Calculated properties

## Al3Sc (Pm-3m), free-standing 1.88 nm thick (110) film, 13 atomic layers, both faces Al-terminated, 300 K, current along [1-10]
PBEsol on rescaled r2SCAN geometries results
remark: not checked against measurements
ballistic conductance per width (Fermi level shifted by -0.2 eV): 9.11 G₀/nm
ballistic conductance per width (Fermi level shifted by -0.1 eV): 9.78 G₀/nm
ballistic conductance per width (Fermi level shifted by +0.1 eV): 10.5 G₀/nm
ballistic conductance per width (Fermi level shifted by +0.2 eV): 11.0 G₀/nm

## amorphous Si3N4 surface terminated with 4.3 NH2 and 4.3 NH per nm², etch step (*N)2SiF2 + HCl(g) → (*N)SiClF2 + *NH (HCl breaking the Si-N back bond; once the site has reacted with 1 HF), fourfold-coordinated Si, initially 1.59/1.61 Å from its F neighbors and 1.73/1.75 Å from its N neighbors, 1.73 Å bond dissociates, 1.16 nm² simulation cell
rev-vdW-DF2//r2SCAN+rVV10 results
remark: not checked against measurements; one patch of a glass that a learned potential made; one site of one small amorphous model; the surface is metastable, as it has a lower form
adsorption energy before reaction (negative if bound): -0.34 eV

## non-crystalline InGaZnO4, O atom (bonded to 1 In, 1 Ga and 1 Zn; 3.42 Å from the defect) at an O vacancy (charge +2; the missing O was bonded to 2 In and 2 Zn; nearest metals Zn at 2.1 Å, In at 2.3 Å, In at 2.4 Å, Zn at 2.6 Å and Ga at 3.2 Å)
r²SCAN results
remark: not checked against measurements; a learned potential made the glass; without the cell's charged background, about 0.2 eV higher per unit of positive charge; with the core hole its sign may differ
initial-state O 1s binding-energy shift (relative to its element's mean in the defect-free film): -0.07 eV
initial-state O 1s binding-energy shift (relative to the same atom without the defect): 0.28 eV

## surface-bound (CH3)3CN on silicon-terminated tetragonal MoSi2(112)
rev-vdW-DF2 results
shortest bond from adsorbate N to surface Si: 1.80 Å
shortest bond from adsorbate N to surface Mo: 2.31 Å
longest C-C bond length within the adsorbate: 1.54 Å
C-N bond length within the adsorbate: 1.52 Å

## P42/nmc ZrO2 containing 6.25 cation% Sc, compensating O vacancies on 1.56% and further uncompensated O vacancies on 3.12% of the O sites, 0 GPa, Zr30Sc2O61 quasirandom supercell, single configuration
r2SCAN+rVV10 results
volume per cation site: 33.26 Å³

## the gas-phase abstraction ZnCl2 + SiCl3 → ZnCl + SiCl4
ωB97X-D3(BJ) results
reaction entropy at 298 K and 1 bar: -18.4 J/(mol K)
zero-point contribution to the reaction enthalpy: 1.9 kJ/mol

## shorted FeCAP made of (001)-oriented Pca21 Hf0.5Zr0.5O2 and (100)-oriented, oxygen-terminated IrO2 electrodes, 8 cation planes thick, ordered alloy, rutile IrO2 strained to fit the film, abrupt single-domain model, polarization counted from cubic fluorite, polarized from bottom to top, with one O moved from the film's outermost layer into the electrode at the top interface, one per 79 Å², neutral cell, planes counted from the interface that the polarization points away from
r2SCAN+rVV10 results
remark: not checked against measurements; an electrode reconstructed; the film became distorted at an interface
defect-induced band shift relative to the Fermi level in cation plane 1: 0.00 eV
defect-induced band shift relative to the Fermi level in cation plane 2: 0.01 eV
defect-induced band shift relative to the Fermi level in cation plane 3: 0.03 eV
defect-induced band shift relative to the Fermi level in cation plane 4: 0.03 eV
defect-induced band shift relative to the Fermi level in cation plane 5: 0.03 eV
defect-induced band shift relative to the Fermi level in cation plane 6: 0.02 eV

## reaction MoH2Cp2* → MoHCp2* + H* on Mo(110) precovered with 11.4 H per nm², periodic surface cell of 1.75 square nanometres
harmonic transition-state theory on optB88-vdW//rev-vdW-DF2 results
remark: the same calculation in rev-vdW-DF2 missed its lab check on clean surfaces' barriers; an adsorbed state may be short-lived; may be too fast, as any rise to the separated fragments isn't counted
log10 of the forward rate constant in s⁻¹ (200 °C): 9.3
log10 of the forward rate constant in s⁻¹ (300 °C): 10.0
log10 of the forward rate constant in s⁻¹ (400 °C): 10.5

## F* on Si-terminated NiSi2(111), F coverage 2.0 atoms/nm², lowest-energy site
r2SCAN+rVV10 on rescaled rev-vdW-DF2 geometries results
remark: the same calculation in rev-vdW-DF2 missed its lab check on pure metals
adsorption energy (F taken from gaseous HF minus ½ H2, negative if exothermic): -1.72 eV

## aqueous cleavage of the Si-Si bond of SiH(OSiH3)(SiH3)-SiH3 (a cluster model of silicon's native oxide) by water, extra explicit H2O: 3, medium: pure water, mechanism: associative
PBE0-D3(BJ)/SMD//B3LYP-D4 results
remark: this method missed its lab check; the change with temperature is unreliable
log10 of the Eyring rate per bond in s⁻¹ (80 °C, in pure water): -4.1
log10 of the Eyring rate per bond in s⁻¹ (160 °C, in pure water): -2.5

## C (Fd-3m, No. 227), substitutional selenium, with 1 × 10²⁰ cm⁻³ of charge-neutral defects
HSE06 (partly with r2SCAN force constants) + T-matrix and Boltzmann transport results
remark: the same calculation in r2SCAN missed its lab check; from a small supercell, whose images affect the defect strongly; rough, as an atom is too loosely held to be harmonic; rough, as it relaxed to another structure than r2SCAN's; that move may be an artifact of one k-point; rough, as its distortion may be an artifact of one k-point
mean phonon-defect scattering rate (4 THz): 19 ns⁻¹
mean phonon-defect scattering rate (6 THz): 94 ns⁻¹
mean phonon-defect scattering rate (8 THz): 320 ns⁻¹
mean phonon-defect scattering rate (12 THz): 200 ns⁻¹
mean phonon-defect scattering rate (16 THz): 180 ns⁻¹
mean phonon-defect scattering rate (24 THz): 170 ns⁻¹

## WO(C2H5)F3 adsorbed on W(110)
rev-vdW-DF2 results
shortest bond from adsorbate W to surface W: 2.60 Å
shortest bond from adsorbate C to surface W: 2.53 Å
shortest bond from adsorbate H to surface W: 2.00 Å
shortest bond from adsorbate F to surface W: 2.15 Å
shortest bond from adsorbate O to surface W: 2.08 Å
W-C bond length within the adsorbate: 2.18 Å